Formula, System, Method, Remark, Result
rutile tin(IV) oxide, vanadium substitutional on tin, r²SCAN, -, number of singly occupied orbitals in the +1 charge state 0.0; number of singly occupied orbitals in the 0 charge state 1; V local moment for q = 0 (PAW sphere) 1.01 μ_B
α-quartz germanium(IV) oxide, interstitial sodium atom (Na_i), r²SCAN, a lower state may be missing, number of singly occupied orbitals in the +1 charge state 0.0; number of singly occupied orbitals in the 0 charge state 1